Crystal & System & Functional & Remark & Result \\
\hline
low-density a-InGaZnO₄ model with ρ = 5.24 g·cm⁻³ & O atom (bonded to 2 In and 2 Zn; 3.03 Å from the defect) at interstitial H (charge +1; as a hydroxyl; nearest metals Zn at 2.4 Å, Zn at 2.4 Å, In at 2.7 Å, In at 2.7 Å and In at 2.7 Å) & LAK on r2SCAN geometries & such values missed their lab check; a learned potential made the glass & ¹⁷O C_Q 1.69 MHz \\
amorphous In-Zn-O with In:Zn = 1:2 & O atom (neighbours Zn at 1.91 Å (which has 3 O), Zn at 1.95 Å (4 O), Zn at 2.00 Å (4 O), Zn at 2.07 Å (5 O); 2.73 Å from the defect) at an O vacancy (charge 0; the missing O was bonded to 1 In and 3 Zn; nearest metals In at 1.9 Å, Zn at 2.0 Å, Zn at 2.5 Å, Zn at 2.6 Å and Zn at 3.3 Å) & r2SCAN & such values missed their lab check; a learned potential made the glass; the structure isn't a minimum in HSE06; includes a lasting rearrangement of the glass & ¹⁷O C_Q 3.20 MHz; EFG asymmetry parameter η 0.16 \\
amorphous Ga-Zn-O with Ga:Zn = 2:1 & O atom (bonded to 1 Ga and 3 Zn at 1.91 to 2.10 Å), defect-free, quenched sample 1 & r2SCAN with semicore states & such values missed their lab check; a learned potential made the glass; the sign means little, as η is near 1 & ¹⁷O C_Q -1.29 MHz \\
amorphous In-Zn oxide (In:Zn = 1:3) & O atom (bonded to 1 In and 3 Zn; 3.32 Å from the defect) at interstitial H (charge -1; as a hydroxyl; nearest metals Zn at 2.2 Å, Zn at 2.4 Å, Zn at 2.4 Å, In at 2.6 Å and Zn at 2.7 Å) & HSE06 on r2SCAN geometries & such values missed their lab check; a learned potential made the glass; it may ionize in a larger cell; metals trap two of the electrons, and in HSE06 such forms are almost never as stable as charge +1; includes a lasting rearrangement of the glass & ¹⁷O C_Q 2.24 MHz \\
amorphous In-Ga-O with In:Ga = 3:1 & O atom (of a hydroxyl; neighbours In at 2.22 Å (which has 6 O), In at 2.26 Å (6 O), In at 2.60 Å (7 O); H at 0.975 Å; 0.97 Å from the defect) at interstitial H (charge +1; as a hydroxyl; nearest metals In at 2.6 Å, In at 2.7 Å, In at 2.8 Å, Ga at 2.9 Å and In at 3.5 Å) & r2SCAN & such values missed their lab check; a learned potential made the glass & ¹⁷O C_Q -5.65 MHz; EFG asymmetry parameter η 0.04 \\
amorphous In-Ga-Zn oxide (In:Ga:Zn = 3:1:1) & O atom (bonded to 2 In and 1 Ga; 3.85 Å from the defect) at interstitial H (charge -1; as a hydroxyl; nearest metals In at 2.7 Å, In at 2.7 Å, In at 3.0 Å, In at 3.3 Å and In at 3.5 Å) & HSE06 on r2SCAN geometries & such values missed their lab check; a learned potential made the glass; it may ionize in a larger cell; metals trap two of the electrons, and in HSE06 such forms are almost never as stable as charge +1 & ¹⁷O C_Q 3.57 MHz \\
am-Ga₂O₃ & O atom (bonded to 3 Ga at 1.86 to 1.94 Å) (the highest in coupling of 3 such), defect-free, quenched sample 2 & r2SCAN & such values missed their lab check; a learned potential made the glass & ¹⁷O C_Q 5.76 MHz; EFG asymmetry parameter η 0.32 \\
a-In–Ga–Zn–O with cation ratio In:Ga:Zn = 2:2:1 & O atom (bonded to 2 In and 1 Ga at 1.84 to 2.16 Å), defect-free, quenched sample 4 & LAK on r2SCAN geometries & such values missed their lab check; a learned potential made the glass & ¹⁷O C_Q 4.24 MHz \\
amorphous In-Ga-Zn oxide (In:Ga:Zn = 1:3:6) & O atom (bonded to 1 Ga and 2 Zn; 3.01 Å from the defect) at an O vacancy (charge +2; the missing O was bonded to 1 Ga and 3 Zn; nearest metals Ga at 2.1 Å, Zn at 2.4 Å, Zn at 2.4 Å, Zn at 2.6 Å and Zn at 2.9 Å) & r2SCAN & such values missed their lab check; a learned potential made the glass; includes a lasting rearrangement of the glass & ¹⁷O C_Q 4.85 MHz; EFG asymmetry parameter η 0.47 \\
amorphous In-Ga-Zn oxide (In:Ga:Zn = 1:4:1) & O atom (bonded to 1 In, 1 Ga and 2 Zn; 3.78 Å from the defect) at interstitial H (charge -1; as a hydroxyl; nearest metals Ga at 2.4 Å, Zn at 2.6 Å, In at 2.8 Å, In at 2.9 Å and Ga at 3.2 Å) & LAK on r2SCAN geometries & such values missed their lab check; a learned potential made the glass; metals trap two of the electrons, and in HSE06 such forms are almost never as stable as charge +1 & ¹⁷O C_Q -1.35 MHz \\
a-In–Ga–Zn–O with cation ratio In:Ga:Zn = 4:1:1 & O atom (bonded to 2 In and 2 Zn; 2.76 Å from the defect) at interstitial H (charge -1; as a hydroxyl; nearest metals In at 2.5 Å, Zn at 2.6 Å, In at 2.7 Å, In at 2.7 Å and In at 3.0 Å) & r2SCAN & such values missed their lab check; a learned potential made the glass; it may ionize in a larger cell; metals trap two of the electrons, and in HSE06 such forms are almost never as stable as charge +1 & ¹⁷O C_Q -1.24 MHz; EFG asymmetry parameter η 0.30 \\
amorphous In-Ga oxide (In:Ga = 2:1) & O atom (bonded to 2 In and 1 Ga at 1.94 to 2.14 Å), defect-free, quenched sample 1 & LAK on r2SCAN geometries & such values missed their lab check; a learned potential made the glass & ¹⁷O C_Q 3.84 MHz \\
a-In–Ga–Zn–O with cation ratio In:Ga:Zn = 2:1:2 & O atom (bonded to 1 In and 3 Zn at 1.92 to 2.07 Å), defect-free, quenched sample 1 & r2SCAN & such values missed their lab check; a learned potential made the glass; the sign means little, as η is near 1 & ¹⁷O C_Q -1.50 MHz; EFG asymmetry parameter η 0.91 \\
amorphous In-Ga oxide (In:Ga = 1:2) & O atom (bonded to 2 In and 1 Ga; 3.93 Å from the defect) at an O vacancy (charge 0; the missing O was bonded to 2 In and 2 Ga; nearest metals Ga at 1.8 Å, In at 1.8 Å, Ga at 2.2 Å, In at 2.8 Å and Ga at 3.5 Å) & HSE06 on r2SCAN geometries & such values missed their lab check; a learned potential made the glass; includes a lasting rearrangement of the glass & ¹⁷O C_Q 6.29 MHz \\
amorphous In-Ga-Zn oxide (In:Ga:Zn = 1:1:2) & O atom (bonded to 1 In, 2 Ga and 1 Zn at 1.89 to 2.20 Å), defect-free, quenched sample 4 & r2SCAN with semicore states & such values missed their lab check; a learned potential made the glass & ¹⁷O C_Q -2.47 MHz \\
am-In₂O₃ & O atom (bonded to 4 In at 2.11 to 2.22 Å), defect-free, quenched sample 4 & r2SCAN & such values missed their lab check; a learned potential made the glass & ¹⁷O C_Q -2.02 MHz; EFG asymmetry parameter η 0.73 \\
a-In–Ga–Zn–O with cation ratio In:Ga:Zn = 1:1:4 & O atom (bonded to 3 Zn; 3.17 Å from the defect) at an O vacancy (charge +2; the missing O was bonded to 1 In and 3 Zn; nearest metals Zn at 1.9 Å, Zn at 2.1 Å, In at 2.2 Å, Zn at 2.5 Å and Zn at 3.6 Å) & r2SCAN & such values missed their lab check; a learned potential made the glass & ¹⁷O C_Q 5.05 MHz; EFG asymmetry parameter η 0.28 \\
amorphous In-Ga-Zn oxide (In:Ga:Zn = 2:1:3) & O atom (bonded to 3 In and 2 Zn; 3.70 Å from the defect) at interstitial H (charge -1; as a hydroxyl; nearest metals Zn at 2.5 Å, Zn at 2.6 Å, In at 2.7 Å, In at 2.9 Å and Zn at 2.9 Å) & LAK on r2SCAN geometries & such values missed their lab check; a learned potential made the glass; it may ionize in a larger cell; metals trap two of the electrons, and in HSE06 such forms are almost never as stable as charge +1 & ¹⁷O C_Q 1.09 MHz \\
amorphous Ga-Zn oxide (Ga:Zn = 1:1) & O atom (bonded to 2 Ga and 1 Zn; 3.43 Å from the defect) at an O vacancy holding two H (charge +2; as one H on metal and a hydroxyl; the missing O was bonded to 2 Ga and 2 Zn; nearest metals Ga at 1.8 Å, Zn at 2.6 Å, Zn at 2.9 Å, Ga at 3.0 Å and Zn at 3.1 Å) & r2SCAN & such values missed their lab check; a learned potential made the glass & ¹⁷O C_Q 6.88 MHz; EFG asymmetry parameter η 0.51 \\
a-In–Ga–Zn–O with cation ratio In:Ga:Zn = 10:1:1 & O atom (bonded to 4 In; 3.07 Å from the defect) at interstitial H (charge -1; as H on metal; nearest metals In at 1.8 Å, In at 2.1 Å, In at 2.9 Å, In at 2.9 Å and In at 3.2 Å) & r2SCAN & such values missed their lab check; a learned potential made the glass; usually not the lowest form at this charge & ¹⁷O C_Q -1.83 MHz; EFG asymmetry parameter η 0.80 \\
amorphous Ga-Zn-O with Ga:Zn = 5:1 & O atom (bonded to 2 Ga and 1 Zn; 2.79 Å from the defect) at interstitial H (charge +1; as a hydroxyl; nearest metals Ga at 2.5 Å, Zn at 2.6 Å, Ga at 2.8 Å, Ga at 3.4 Å and Zn at 3.5 Å) & HSE06 on r2SCAN geometries & such values missed their lab check; a learned potential made the glass; includes a lasting rearrangement of the glass & ¹⁷O C_Q 6.14 MHz \\
a-In–Ga–Zn–O with cation ratio In:Ga:Zn = 3:2:1 & O atom (bonded to 3 Ga; 2.23 Å from the defect) at an O vacancy holding one H (charge -1; as H on metal; the missing O was bonded to 2 In and 2 Ga; nearest metals Ga at 2.0 Å, In at 2.1 Å, In at 2.2 Å, Ga at 2.2 Å and In at 3.5 Å) & HSE06 on r2SCAN geometries & such values missed their lab check; a learned potential made the glass; metals trap two of the electrons, and in HSE06 such forms are almost never as stable as charge +1 & ¹⁷O C_Q 5.61 MHz \\
a-In–Ga–Zn–O with cation ratio In:Ga:Zn = 1:2:1 & O atom (bonded to 1 In and 2 Ga at 1.85 to 2.14 Å), defect-free, quenched sample 4 & r2SCAN & such values missed their lab check; a learned potential made the glass & ¹⁷O C_Q 4.83 MHz; EFG asymmetry parameter η 0.49 \\
amorphous In-Zn oxide (In:Zn = 1:5) & O atom (bonded to 1 In and 3 Zn; to 2 In and 2 Zn without the defect; 1.81 Å from the defect) at an O vacancy (charge +2; the missing O was bonded to 4 Zn; nearest metals Zn at 1.7 Å, Zn at 2.1 Å, Zn at 2.9 Å, Zn at 2.9 Å and Zn at 3.0 Å) & HSE06 on r2SCAN geometries & such values missed their lab check; a learned potential made the glass & ¹⁷O C_Q 4.03 MHz \\
amorphous Ga-Zn-O with Ga:Zn = 1:5 & O atom (neighbours Ga at 1.82 Å (which has 4 O), Ga at 1.92 Å (4 O), Zn at 2.08 Å (4 O), Zn at 2.30 Å (3 O); 2.85 Å from the defect) at interstitial H (charge -1; as H on metal; nearest metals Zn at 1.6 Å, Zn at 2.7 Å, Zn at 2.8 Å, Zn at 3.0 Å and Zn at 3.2 Å) & LAK on r2SCAN geometries & such values missed their lab check; a learned potential made the glass; usually not the lowest form at this charge; includes a lasting rearrangement of the glass & ¹⁷O C_Q 1.40 MHz; EFG asymmetry parameter η 0.30 \\
amorphous In-Ga-O with In:Ga = 1:1 & O atom (bonded to 3 In and 1 Ga; 3.75 Å from the defect) at interstitial H (charge -1; as a hydroxyl; nearest metals Ga at 2.4 Å, In at 2.6 Å, Ga at 2.9 Å, Ga at 3.0 Å and Ga at 3.1 Å) & r2SCAN & such values missed their lab check; a learned potential made the glass; metals trap two of the electrons, and in HSE06 such forms are almost never as stable as charge +1; includes a lasting rearrangement of the glass & ¹⁷O C_Q -2.20 MHz; EFG asymmetry parameter η 0.38 \\
amorphous In-Ga-Zn oxide (In:Ga:Zn = 5:1:3) & O atom (bonded to 3 In and 1 Zn at 2.06 to 2.23 Å), defect-free, quenched sample 4 & HSE06 on r2SCAN geometries & such values missed their lab check; a learned potential made the glass; the sign means little, as η is near 1 & ¹⁷O C_Q 1.25 MHz \\
amorphous In-Zn-O with In:Zn = 5:1 & O atom (bonded to 3 In; 2.73 Å from the defect) at an O vacancy holding one H (charge +1; as H on metal; the missing O was bonded to 3 In; nearest metals In at 2.1 Å, In at 2.3 Å, In at 2.5 Å, In at 3.1 Å and In at 3.2 Å) & HSE06 on r2SCAN geometries & such values missed their lab check; a learned potential made the glass & ¹⁷O C_Q 4.23 MHz \\
amorphous In-Zn oxide (In:Zn = 2:1) & O atom (bonded to 4 In; 2.40 Å from the defect) at an O vacancy holding two H (charge 0; as two H on metals; the missing O was bonded to 4 In; nearest metals In at 2.1 Å, In at 2.2 Å, In at 2.7 Å, In at 3.0 Å and In at 3.5 Å) & HSE06 on r2SCAN geometries & such values missed their lab check; a learned potential made the glass; the structure isn't a minimum in HSE06 & ¹⁷O C_Q -2.15 MHz \\
a-In–Ga–Zn–O with cation ratio In:Ga:Zn = 2:1:1 & O atom (bonded to 2 In and 1 Zn; 3.20 Å from the defect) at an O vacancy (charge +2; the missing O was bonded to 2 In, 1 Ga and 1 Zn; nearest metals In at 2.1 Å, Zn at 2.4 Å, Ga at 2.4 Å, In at 2.7 Å and In at 3.5 Å) & r2SCAN & such values missed their lab check; a learned potential made the glass; the structure isn't a minimum in HSE06 & ¹⁷O C_Q 6.40 MHz; EFG asymmetry parameter η 0.36 \\
amorphous In-Ga-Zn oxide (In:Ga:Zn = 3:1:2) & O atom (bonded to 2 In and 1 Zn; 3.15 Å from the defect) at an O vacancy (charge +2; the missing O was bonded to 1 In, 1 Ga and 2 Zn; nearest metals Zn at 2.3 Å, In at 2.7 Å, Zn at 2.7 Å, Ga at 2.9 Å and Ga at 3.3 Å) & r2SCAN & such values missed their lab check; a learned potential made the glass & ¹⁷O C_Q 4.58 MHz; EFG asymmetry parameter η 0.44 \\